Computed values

[HSE] cubic ZnAuZrMg [F-43m], constrained to the MgZrAuAg lattice: lowest optical phonon frequency at Γ (imaginary shown as negative) = 92.50 cm-1
[rVV10] monoclinic tungsten trifluoride [C2/m], +2.4% (001) biaxial strain: lowest optical phonon frequency at Γ (imaginary shown as negative) = 169.5 cm-1
[GGA-PBEsol] monoclinic Pb2SrRb2Se4 [C2/m]: lowest optical phonon frequency at Γ (imaginary shown as negative) = 28.94 cm-1
[MACE-MPA-0 (machine-learned potential)] cubic AlTa6Ge [Pm-3]: lowest optical phonon frequency at Γ (imaginary shown as negative) = 64.43 cm-1
[MACE-MPA-0 (machine-learned potential)] trigonal sodium tellurite [P321]: lowest optical phonon frequency at Γ (imaginary shown as negative) = -58.62 cm-1
[r²SCAN] orthorhombic SnCu2SiO6 [Pmm2] (remark: not the ground state; doubtful: it relaxed to a cell whose proportions differ from the given one's by over 8%): lowest optical phonon frequency at Γ (imaginary shown as negative) = 29.04 cm-1
[r²SCAN] tetragonal osmium disilicide [P4/mmm]: lowest optical phonon frequency at Γ (imaginary shown as negative) = 179.4 cm-1
[PET-OMAD-S (machine-learned potential)] LaCu2Zn2 [I4/mmm]: lowest optical phonon frequency at Γ (imaginary shown as negative) = 86.35 cm-1
[r²SCAN] monoclinic Ga2Al2NAs3 [Cm]: lowest optical phonon frequency at Γ (imaginary shown as negative) = 75.40 cm-1
[r²SCAN] Ti [P6/mmm], -2.4% uniaxial strain along [1-100]: lowest optical phonon frequency at Γ (imaginary shown as negative) = 149.7 cm-1
[HSE] monoclinic HgAu2SiS2Se2 [C2], constrained to the Ag2HgSiS2Se2 lattice: lowest optical phonon frequency at Γ (imaginary shown as negative) = 31.93 cm-1
[r²SCAN] LaCuOTe [P4/nmm]: lowest optical phonon frequency at Γ (imaginary shown as negative) = 17.56 cm-1
[PET-MAD-S 1.6 (machine-learned potential)] monoclinic Co2SbAsSe2 [P21]: lowest optical phonon frequency at Γ (imaginary shown as negative) = 110.1 cm-1
[vdW-DF2] cubic magnesium orthogermanate [Fd-3m], +1.5% uniaxial strain parallel to [001]: lowest optical phonon frequency at Γ (imaginary shown as negative) = 195.0 cm-1
[GGA-PBEsol] alpha-VSr2O4, +0.8% (100) biaxial strain: lowest optical phonon frequency at Γ (imaginary shown as negative) = 120.8 cm-1
[HISS+SOC] rhombohedral cesium hexafluorobromate [R-3m], +2.25% (11-20) biaxial strain: lowest optical phonon frequency at Γ (imaginary shown as negative) = -26.44 cm-1
[SevenNet-0 (machine-learned potential)] tetragonal Al2Co3V [P4/mmm], constrained to the ZrCo3Al2 lattice: lowest optical phonon frequency at Γ (imaginary shown as negative) = 82.14 cm-1
[GGA-PBEsol] tetragonal Rh3TiZr2 [P4/mmm]: lowest optical phonon frequency at Γ (imaginary shown as negative) = 68.27 cm-1
[BEEF-vdW] orthorhombic InSc2N3 [Immm], at a pressure of 10 GPa: lowest optical phonon frequency at Γ (imaginary shown as negative) = 144.6 cm-1
[GGA-PBEsol] orthorhombic indium monosulfide [Pnnm], +0.5% (100) biaxial strain: lowest optical phonon frequency at Γ (imaginary shown as negative) = 41.16 cm-1, direction-averaged optical dielectric constant = 10.67, static refractive index n(0) averaged over directions = 3.267
[vdW-DF3-opt1] LaCu4In [F-43m], +2% biaxial strain in the (001) plane: lowest optical phonon frequency at Γ (imaginary shown as negative) = 96.29 cm-1
[PET-OMat-S (machine-learned potential)] tetragonal TaTi2ZrGe2 [P4mm]: lowest optical phonon frequency at Γ (imaginary shown as negative) = 100.0 cm-1
[r²SCAN] rhombohedral ordered CdS0.8Te0.2 [R3m]: lowest optical phonon frequency at Γ (imaginary shown as negative) = 22.57 cm-1
[r²SCAN] tetragonal ordered Ge0.2Si0.8 [I-4m2], at a pressure of 1 GPa: lowest optical phonon frequency at Γ (imaginary shown as negative) = 89.07 cm-1